We ran ωB97M-V//ωB97X-D3(BJ) on CHCCC⁻ formation by gas-phase elimination of atomic H from C4H2⁻ (parent molecule: butadiyne) (remark: not checked against measurements; the ion is at best metastable) and found that its dissociation energy at 0 K is 1.72 eV. When the gas-phase ion-pair dissociation e⁻ + SiHClI2 → SiHClI⁺ + I⁻ + e⁻ is calculated with B2GP-PLYP-D3(BJ)//ωB97X-D3(BJ) (remark: not checked against measurements), the thermodynamic threshold (T = 0 K) is 7.63 eV. We ran rev-vdW-DF2 on pseudomorphic Pt on Pd(110) (remark: the same calculation in r2SCAN+rVV10 missed its lab check on wetting) and found that its energy change per atom on transferring metal from its unstrained bulk to monolayer 1 (negative when it wets) is 0.19 eV, its formation energy per atom of monolayer 2 relative to the unstrained bulk metal is -0.07 eV, its formation energy per atom of monolayer 3 relative to the unstrained bulk metal is 0.00 eV, its areal energy cost of depositing the first monolayer from the bulk metal (negative if favorable) is 0.28 J/m^2 and its burial energy per atom of the first monolayer, below the substrate's top layer is -0.29 eV. When Sb at the Si position (SbSi) in 3C-SiC (space group F-43m, #216) (charge +1, defect conc. 1E20 cm-3, w/o free-carrier scattering) is calculated with HSE06 (partly with r²SCAN force constants) + T-matrix and Boltzmann transport (remark: the same calculation in r2SCAN missed its lab check on dopants that give free carriers; the defect's scattering is probably a little low; from a small supercell, whose images affect the defect strongly), the mean phonon-defect scattering rate τ⁻¹ at 2 THz from the force-constant perturbation VK alone is 0.010 ns⁻¹, the mean phonon-defect scattering rate τ⁻¹ at 3 THz from the force-constant perturbation VK alone is 0.076 ns⁻¹, the mean phonon-defect scattering rate τ⁻¹ at 4 THz from the force-constant perturbation VK alone is 0.36 ns⁻¹, the mean phonon-defect scattering rate τ⁻¹ at 6 THz from the force-constant perturbation VK alone is 3.6 ns⁻¹, the mean phonon-defect scattering rate τ⁻¹ at 8 THz from the force-constant perturbation VK alone is 27 ns⁻¹ and the mean phonon-defect scattering rate τ⁻¹ at 12 THz from the force-constant perturbation VK alone is 18 ns⁻¹. We ran r²SCAN with semicore states on an O atom (bonded to 1 In, 1 Ga and 2 Zn at 1.85 to 2.22 Å) in amorphous InGaZnO_x (In/Ga/Zn molar ratio 2/1/3) (quenched structure 2, no defects) (remark: such values missed their lab check; a learned potential made the glass) and found that its ¹⁷O quadrupolar coupling constant C_Q is 2.24 MHz. When a Zn atom (neighbours O at 1.95, 2.04, 2.06 and 2.08 Å; nearest metal Zn at 2.92 Å; 4.07 Å from the defect) at an O vacancy holding one H (charge 0; as H on metal; the missing O was bonded to 4 Zn; nearest metals Zn at 1.7 Å, Zn at 2.0 Å, Zn at 2.3 Å, Zn at 2.7 Å and Zn at 3.2 Å) in amorphous Ga-Zn oxide (Ga:Zn = 1:2) is calculated with HSE06 on r²SCAN geometries (remark: not checked against measurements; a learned potential made the glass; it may ionize in a larger cell; the isotropic part lacks core polarization; this form is never the stable one in HSE06), the A_iso(⁶⁷Zn) is 12.3 MHz, the principal ⁶⁷Zn HFCC (smallest in magnitude) is 9.1 MHz, the ⁶⁷Zn hyperfine tensor eigenvalue of second-largest magnitude is 12.0 MHz and the zinc-67 principal hyperfine parameter A of largest magnitude is 15.8 MHz. We ran LAK on r²SCAN geometries on a Zn atom (bonded to 4 O; 3.01 Å from the defect) at an O vacancy holding one H (charge +1; as H on metal; the missing O was bonded to 1 In and 2 Zn; nearest metals Zn at 1.8 Å, In at 2.0 Å, Zn at 3.0 Å, Zn at 3.1 Å and Ga at 3.1 Å) in amorphous In-Ga-Zn oxide (In:Ga:Zn = 1:1:4) (remark: such values missed their lab check; a learned potential made the glass) and found that its QCC C_Q for Zn-67 is 25.5 MHz. When the O–Co pair (neutral atoms, isolated) (lowest state found, classical two-body scattering using the repulsive portion of V(R), COM collision energy) is calculated with scalar-relativistic PBE0 (remark: not checked against measurements), the cross section for momentum transfer at an energy of 100 eV is 1.97 Å², the cross section for momentum transfer at an energy of 300 eV is 1.16 Å², the cross section for momentum transfer at an energy of 1000 eV is 0.588 Å² and the cross section for momentum transfer at an energy of 3000 eV is 0.258 Å².